Computed values

- zinc blende GaN with Be on 8.33% of the cation sites and Si on 8.33% of the cation sites, stress-free, one quasi-random Ga40Be4Si4N48 cell: r2SCAN+rVV10 average effective coordination number of N 3.9, mean bond length at N sites 1.904 Å
- a-InGaZnO4 at a low density of 5.24 g/cm³, In atom (bonded to 5 O; 3.74 Å from the defect) at an O vacancy with one H 2.3 Å away (charge +1; as H on metal; the missing O was bonded to 1 In, 1 Ga and 1 Zn; the metals nearest to the vacant site are In at 2.1 Å, Zn at 2.4 Å, Ga at 3.3 Å, In at 3.5 Å and Zn at 3.7 Å): DFT (r2SCAN) (remark: such values missed their lab check, which had only other elements; a learned potential made the glass; includes a lasting rearrangement of the glass) QCC C_Q for In-115 255 MHz, EFG asymmetry parameter η 0.19